When Tl3AsS3 [R3m] ((0001)-plane biaxial strain: +1.6%) is calculated with GGA-PBEsol, the lowest optical phonon at the zone centre (negative if imaginary) is 19.15 cm⁻¹.
When Fe2MnNi5 [Pmmm] is calculated with GGA-PBEsol, the net magnetic moment is 1.4 μB/atom.